DFT results

[r²SCAN] Co5Ni2Pt in Pmmn: plasma frequency = 5.00 eV, rms Fermi velocity = 4.04 ×10⁵ m/s, resistivity times mean free path = 11.5 ×10⁻¹⁶ Ω m², lowest plasma frequency = 4.64 eV, highest plasma frequency = 5.20 eV, resistivity times mean free path along best axis = 10.4 ×10⁻¹⁶ Ω m²